Computed values

r²SCAN+rVV10 gives m-phase Hf₀.₅Zr₀.₅O₂ (P21/c), Si dopant at 6.25% of cation sites, non-charge-compensated O vacancies at 3.12% of O sites (fully relaxed, single Hf₁₅Zr₁₅Si₂O₆₂ SQS) a Q_Bader(Si), mean of 2.20 e, a Q_Bader(Hf), mean of 2.71 e, a Q_Bader(Zr), mean of 2.64 e and a Q_Bader(O), mean of -1.37 e.
r2SCAN predicts that an Al atom inserted into amorphous GeO₂ (in the +2 charge state, mean over the most stable site of each cell) (remark: a learned potential made the glass) has a Bader partial charge of aluminum of 2.60 e and a total spin magnetic moment of 1 μ_B.
ωB97M-V//ωB97X-D3(BJ) predicts that F⁺ elimination from GeF(NH₂)⁺ in vacuum to yield Ge(NH₂) (remark: not checked against measurements) has a fragmentation energy at 0 K of 13.32 eV.
HSE06 ΔSCF on r²SCAN+rVV10 geometries predicts that a Hf atom (bonded to 4 I, and to O of the surface) of intact adsorbed HfI4 on SiO₂ (amorphous, dried, strained and exposed Si, free OH: 1.4/nm²) (coverage 0.69 × 10¹⁴ cm⁻²) (remark: not checked against measurements; one small patch, and a learned potential made the glass; the surface is metastable, as it has a lower form; at best metastable, as a reacted form is lower; less sure for a transition metal in a compound) has a Hf 4f7/2 binding energy shift relative to Hf bonded to 4 I in gas-phase HfI₄ of -0.50 eV.